formula  symmetry  case  theory  remark  ionization energy [eV]
PbSn3O4  Amm2  sheet, 2 layers  PBE+D3(BJ)  doubtful  4.94
(010) GeSiO₄ surface  #65  9.2 Å film  GGA-PBE  -  7.68
(010) Ge₂N₂O surface  #36  8.8 Å film  HSE06@PBE  -  7.47
(110) theta-alumina surface  -  11.3 Å film  LDA  -  5.71
Bi₂Sb₄Se₂Te₇  #12  2D slab, 2 layers  PBE+D3(BJ)  -  4.82
rock-salt RbH  Fm-3m  (110) surface, 8.4 Å film  optB86b-vdW  -  3.30
In₃PAsSb  -  (100)-oriented film, about 9 Å thick ({100} on the underlying tetragonal axes)  GGA-PBE  -  4.69
(110) CsBrF surface  #139  9.1 Å film  GGA-PBEsol  -  5.70
Cs2SnCl6  Fm-3m  (111) surface, 5.8 Å film  LDA  -  6.97
In₂SeS  #160  2D slab, 4 layers  HSE06@PBE  doubtful  6.30
(112̄0) CuPt-type InGaAs₂ surface  -  6.2 Å film  GGA-PBE  -  4.85
(010) SnSi₂Ge₃ surface  #44  18.0 Å film, hydrogen-capped  HSE06@PBE  -  4.43